First-principles data

PBEsol on rescaled r2SCAN geometries gives an extra C atom in amorphous TaC (in one cell, at the most stable site, with nearby atoms Ta 2.04, Ta 2.11, Ta 2.23, Ta 2.25, Ta 2.28 Å away, without zero-point energy) (remark: not checked against measurements; a learned potential made the glass) a solution energy per atom at the lowest-energy site, referenced to diamond of -0.05 eV. r²SCAN gives an excess carbon atom in a-Ru₃₇Ta₃₇N₂₆ (avg. over cells, w/o ZPE) (remark: not checked against measurements; a cell of the glass isn't fully settled; a learned potential made the glass) a solution energy per atom at the lowest-energy site, referenced to diamond of -0.38 eV.